First-principles data

1. bond cleavage in SiI2CH3* yielding CH3* and SiI2* on a hexagonal MoSi2(10-11) surface terminated by Si atoms: harmonic transition-state theory on r2SCAN+rVV10//rev-vdW-DF2 (remark: the same calculation in rev-vdW-DF2 missed its lab check on barriers; the surface itself rearranges) decadic logarithm of the forward rate coefficient in s⁻¹ at 200 °C -6.0, decadic logarithm of the forward rate coefficient in s⁻¹ at 300 °C -2.6, decadic logarithm of the forward rate coefficient in s⁻¹ at 400 °C -0.2, log10 k_b (s⁻¹ per site, unit coverages) at 300 °C -6.3
2. c-boron nitride, molybdenum substituting for boron: r2SCAN with HSE06 band edges (remark: less sure for a partly filled d or f shell; the host's gap may be too narrow) (+1/0) defect level above the top of the valence band 4.02 eV, (+1/0) defect level below the bottom of the conduction band 1.77 eV, (0/-1) defect level above the top of the valence band 5.47 eV, (0/-1) defect level below the bottom of the conduction band 0.32 eV
3. HfCp2Cl2 adsorbed on Ru(0001), with a full layer of H in fcc hollows, coverage 0.99 per nm², intact: rev-vdW-DF2 (remark: not checked against measurements) adsorbate binding energy E_b (more negative = stronger binding) -0.63 eV
4. amorphous gallium-zinc oxide (1:1 Ga:Zn), Ga atom (neighbours O at 1.86, 1.86 and 1.94 Å; nearest metal Ga at 3.07 Å; 1.73 Å from the defect) with the most spin in its sphere at an O vacancy (charge +1; the missing O was bonded to 2 Ga and 1 Zn; nearest metals Ga at 1.7 Å, Ga at 2.9 Å, Zn at 3.0 Å, Ga at 3.0 Å and Ga at 3.7 Å): HSE06 on r2SCAN geometries (remark: not checked against measurements; a learned potential made the glass; this method's Ga and In couplings were 30 to 70% too small in two measured radicals; the isotropic part lacks core polarization; this form is never the stable one in HSE06) Ga-69 isotropic HFCC 3600 MHz, smallest-magnitude principal value of the ⁶⁹Ga hyperfine tensor 3515 MHz, ⁶⁹Ga hyperfine coupling A_yy (intermediate-magnitude principal value) 3515 MHz, largest-magnitude principal value of the ⁶⁹Ga hyperfine tensor 3770 MHz
5. isolated neutral La–Hf diatomic system, b = 0 trajectory on the lowest electronic state found, as a function of relative translational energy: scalar-relativistic Hartree-Fock (remark: not checked against measurements; lacks spin-orbit coupling, which matters here) closest-approach distance at 1 eV 2.338 Å, closest-approach distance at 3 eV 2.113 Å, closest-approach distance at 10 eV 1.851 Å, closest-approach distance at 30 eV 1.583 Å, closest-approach distance at 100 eV 1.276 Å, closest-approach distance at 300 eV 1.010 Å
6. bare NiSi(010), in the setting Pnma, whose b is the shortest axis, surface Si atom (bonded to 4 Ni and Si, and to Pt of the adsorbate; 0.3 Å above the adsorbate-free surface's top heavy atom) beside reacted Pt(MeCp)Me3 (split into C8H13Pt (on Si) and CH3 (on Si)), coverage 0.89 per nm²: r2SCAN on r2SCAN+rVV10 geometries (remark: the thin slab distorts; the surface is metastable, as it has a lower form; other products may be lower) Q_Bader of Si (ground state) 0.69 e, final-state partial charge on Si from Bader analysis, including the charge of the core hole -0.20 e
7. gas-phase dissociative ionization e⁻ + GaMe2I → GaMeI⁺ + CH3 + 2 e⁻: r2SCAN-D4//ωB97X-D3(BJ) (remark: not checked against measurements) thermochemical onset at 0 K 9.67 eV
8. wurtzite ZnO containing 4.17 at.% magnesium relative to total cations, zero stress, single Zn46Mg2O48 SQS, homogeneous polarization switching via the nonpolar h-BN-like phase: PBEsol (remark: the same calculation in r2SCAN+rVV10 missed its lab check; real films switch at far lower fields) intrinsic coercive field from the maximum slope of the switching path, forward 19.1 MV/cm, intrinsic E_c from the steepest slope of the path (backward) 18.3 MV/cm
9. reaction of Si(OH)3-NH2 (SiN cluster model) with liquid water to break the Si-N bond, no further explicit waters, etchant at 1 mol/L, associative path: LC-ωPBE-D3(BJ)/SMD//B3LYP-D4 (remark: this method missed its lab check; the change with temperature is unreliable; ωB97M-V's Si-N barriers are far below those from measured etch rates) decadic logarithm of the Eyring–Polanyi rate per bond in s⁻¹ at 80 °C in neat water -1.2, decadic logarithm of the Eyring–Polanyi rate per bond in s⁻¹ at 160 °C in neat water 0.5
10. aqueous species RuF(H2O)5³⁺, octahedral, S = 1: B3LYP-D4/C-PCM with 12 explicit outer waters Ru–F bond length (avg.) 1.878 Å, mean Ru–O(water) bond distance 2.006 Å, number of H-bonds donated by the solute to the outer waters 10, no. of H-bonds accepted from outer H₂O 0.00
11. a-SiO2 with a surface OH coverage of 4.1 per nm², reaction Ru(tmm)(CO)3 → Ru(tmm)(CO)2* + CO (Ru(tmm)(CO)3 = tricarbonyl(trimethylenemethane)ruthenium) at a full inhibitor layer of tris(dimethylamino)(methyl)silane (bound by SiMe(NMe2)3 + H* → SiC5H15N2* + C2H7N; 1.4 per nm²), less one molecule per cell,, 1.45 nm² periodic slab, gas held at 10 Pa: transition-state theory on optB88-vdW//r2SCAN+rVV10 (remark: not checked against measurements; an unconfirmed saddle; one patch of a glass that a learned potential made; the slab has a lower form; with estimated vibrations) log10 of the site-normalised net rate (s⁻¹) at 150 °C, parallel reactions not considered -12.1, log10 of the site-normalised net rate (s⁻¹) at 250 °C, parallel reactions not considered -10.1, log10 of the site-normalised net rate (s⁻¹) at 350 °C, parallel reactions not considered -8.8
12. the gas-phase dissociative ionization e⁻ + HfH(NMe2)2 → HfH(NMe2)⁺ + NMe2 + 2 e⁻: ωB97M-V//ωB97X-D3(BJ) (remark: not checked against measurements) thermochemical onset at 0 K 10.27 eV
13. reaction Ru(EtCp)2* → Ru(cyclo[C(CHCH3)CHCHCHCH])(EtCp)* + H* on Al-terminated RuAl(100): r2SCAN+rVV10//rev-vdW-DF2 (remark: this method puts whole depositions too far uphill; a bond is so stretched that an adsorbate may be little more than its pieces) reaction energy for separately adsorbed reactants and products -0.60 eV
14. bare (110)-oriented tungsten surface, ordered monolayer of the alcohol C4H10O (R-OH → RO* + ½ H2, R = butyl), areal density 4.72 nm⁻², 1-molecule supercell: rev-vdW-DF2 (remark: this kind of calculation missed its lab check; such tilts were far too large) chain tilt angle from the surface normal 40 deg
15. amorphous indium gallium zinc oxide with an atomic ratio of In:Ga:Zn = 3:1:2, Zn atom (bonded to 4 O; 2.93 Å from the defect) at an O vacancy (charge 0; the missing O was bonded to 2 In, 1 Ga and 1 Zn; nearest metals In at 1.5 Å, In at 1.7 Å, Ga at 2.3 Å, Zn at 2.9 Å and Ga at 3.4 Å): HSE06 on r2SCAN geometries (remark: such values missed their lab check; a learned potential made the glass; includes a lasting rearrangement of the glass) ⁶⁷Zn NQCC (C_Q) -29.1 MHz
16. cubic platinum (Pt) (space group Fm-3m, cubic), magnesium–vacancy pair moving on the platinum sublattice, path: the lowest for long-range travel: PBEsol (remark: a rival form or path lies close; this method missed its lab check) energy barrier to migration with the cell volume changed hydrostatically by -1.5% 1.418 eV, energy barrier to migration with the cell volume changed hydrostatically by +1.5% 1.248 eV, minimum hopping barrier among orientations at ε_biaxial = -2% in the (111) plane 1.305 eV, minimum hopping barrier among orientations at ε_biaxial = +2% in the (111) plane 1.170 eV, activation energy for migration in the most favorable orientation, uniaxially stressed along [100] to -1% strain 1.281 eV, activation energy for migration in the most favorable orientation, uniaxially stressed along [100] to +1% strain 1.221 eV
17. gas-phase reaction Al(CH3CH(CH2)CH3)2(CH3O) → Al(CH3CH(CH2)CH3)(CH3CHCH2)(CH3O) + CH3: RPBE//PBE0-D3(BJ) (remark: not checked against measurements) ΔH_r(T = 298 K) 272.8 kJ mol⁻¹
18. bulk SnF4 (space group I4/mmm), etch reaction SnF4(s) + HCOOH(g) → SnF3(HCOO)(g) + HF(g): r2SCAN+rVV10 overall reaction energy per atom removed 1.89 eV
19. polar orthorhombic (Pca21) ZrO2 with Mg on 3.12% of the cation sites and compensating vacancies on 1.56% of the O sites, (001) film at -2% biaxial strain, one quasi-random Zr31MgO63 cell, single domain, axis 1 the long one and 3 along the polarization as counted from fluorite: r2SCAN+rVV10 frozen-ion elastic constant C33 434 GPa
20. amorphous gallium-zinc oxide (1:2 Ga:Zn), O atom (bonded to 3 Ga; 3.79 Å from the defect) at interstitial H (charge +1; as a hydroxyl; nearest metals Zn at 2.5 Å, Zn at 2.5 Å, Zn at 2.7 Å, Zn at 2.9 Å and Zn at 3.2 Å): HSE06 on r2SCAN geometries (remark: such values missed their lab check; a learned potential made the glass; includes a lasting rearrangement of the glass) oxygen-17 quadrupolar coupling C_Q 4.96 MHz
21. gaseous ZrF4(NMe3)⁺, doublet, in loosely held pieces, cation of: tetrafluoro(trimethylamine)zirconium: ωB97X-D3(BJ) stockholder (Hirshfeld) charge on Zr 1.08 e, minimum Hirshfeld atomic charge q(F) -0.28 e, highest Hirshfeld charge on any F atom -0.25 e, unpaired spin population on zirconium from Hirshfeld analysis 0.00, Hirshfeld spin population on each F atom 0.00
22. silicon-doped wurtzite GaN (12.5% of the cation sites) with 4.17% compensating cation vacancies, stress-free, Ga40Si6N48 SQS supercell, one configuration, monodomain: r2SCAN+rVV10 (remark: not checked against measurements) e33 0.82 C/m², e31 -0.40 C/m², e15 -0.31 C/m², effective e31 of a clamped film -0.59 C/m²
23. CH3C(CH)CH2 adsorbed on Mo(321): rev-vdW-DF2 (remark: this method missed its lab check) formation energy (reference species: CH4(g), H2(g)) 1.94 eV
24. Ga-vacancy defect near the interface of a pseudomorphically strained Al0.5Ga0.5N epilayer on GaN(0001), 6.0-Å depth in Al0.5Ga0.5N relative to interface 2, where Al0.5Ga0.5N meets the (000-1) N-face of GaN, 4 bonds to N: HSE06 (remark: one site in one model; a metastable level; the defect moves or rebonds away from this site; a broken-symmetry spin state; this method missed its lab check) (+2/+1) charge transition level above the VBM of GaN 0.17 eV, depth of the (+2/+1) level below the GaN conduction band minimum 3.05 eV, (+2/+1) charge transition level above the VBM of Al0.5Ga0.5N 0.63 eV, depth of the (+2/+1) level below the Al0.5Ga0.5N conduction band minimum 3.52 eV
25. the gas-phase reaction BiH2(SiH3) → BiH + SiH4: ωB97M-V//PBE0-D3(BJ) (remark: not checked against measurements; spin-orbit coupling is treated only roughly) 298 K reaction enthalpy 36.7 kJ mol⁻¹, Gibbs free energy of reaction at 298 K and 1 bar 6 kJ mol⁻¹, Gibbs free energy of reaction at 500 K and 1 bar -15 kJ mol⁻¹, Gibbs free energy of reaction at 700 K and 1 bar -35 kJ mol⁻¹
26. the reaction AlH2(N(CH3)3)* → AlH2* + N(CH3)3* on Ir(111): harmonic transition-state theory on rev-vdW-DF2 (remark: this method missed its lab check on barriers) decadic logarithm of the forward rate coefficient in s⁻¹ at 200 °C -1.6, decadic logarithm of the forward rate coefficient in s⁻¹ at 300 °C 1.1, decadic logarithm of the forward rate coefficient in s⁻¹ at 400 °C 2.9
27. the gas-phase reaction Al(EtCp) → AlH + cyclo[C(CHCH3)CHCHCHCH]: ωB97M-V//PBE0-D3(BJ) (remark: this method missed its lab check on main-group barriers; the saddle lies below the separated products) ΔH‡_298 (single step) 231.7 kJ mol⁻¹
28. gas-phase reaction NbCl5(thf) → NbCl5 + THF, thf: tetrahydrofuran: a collision-limit estimate on r2SCAN-D4//PBE0-D3(BJ) (remark: not checked against measurements) maximum possible log10 k∞ at 200 °C, k∞ in s⁻¹ 9.1, maximum possible log10 k∞ at 300 °C, k∞ in s⁻¹ 10.7, maximum possible log10 k∞ at 400 °C, k∞ in s⁻¹ 11.9
29. an isolated pair of neutral Li and Tl atoms, lowest electronic state found, the interaction energy over the bare nuclei's repulsion: scalar-relativistic r2SCAN (remark: not checked against measurements; lacks spin-orbit coupling, which matters here) ratio of the interatomic potential to the unscreened nuclear Coulomb repulsion at 0.7 Å 0.0301, ratio of the interatomic potential to the unscreened nuclear Coulomb repulsion at 0.8 Å 0.0219, ratio of the interatomic potential to the unscreened nuclear Coulomb repulsion at 0.9 Å 0.0159, ratio of the interatomic potential to the unscreened nuclear Coulomb repulsion at 1 Å 0.0115, ratio of the interatomic potential to the unscreened nuclear Coulomb repulsion at 1.1 Å 0.00843, ratio of the interatomic potential to the unscreened nuclear Coulomb repulsion at 1.2 Å 0.00621
30. surface reaction Mo(NH2)(OH)(ads) → Mo(H2O)(NH)(ads) on Mo/N-terminated β-Mo2N(001): harmonic transition-state theory on RPBE//rev-vdW-DF2 log10 k_b(300 °C) in s⁻¹, backward reaction 9.9
31. O dangling bond backed by one Al near the amorphous Al2O3/monolayer MoS2 interface, 0.3 Å from interface 2 on the amorphous Al2O3 side: HISS (remark: one site in one model; a metastable level in HSE06; includes a wider rearrangement of the stack; the carrier is trapped on other atoms nearby; not converged with the cell's size; the same calculation in HSE06 missed its lab check) E_t − E_V (+1/0, ML MoS2) 1.83 eV
32. a-InGaZnO4 obtained at a quenching rate of 3 K ps⁻¹, Ga atom (bonded to 4 O at 1.84 to 1.88 Å), defect-free, melt-quenched sample 3: r²SCAN (remark: such values missed their lab check; a learned potential made the glass) ⁷¹Ga quadrupolar coupling constant C_Q 7.3 MHz, electric field gradient asymmetry parameter 0.47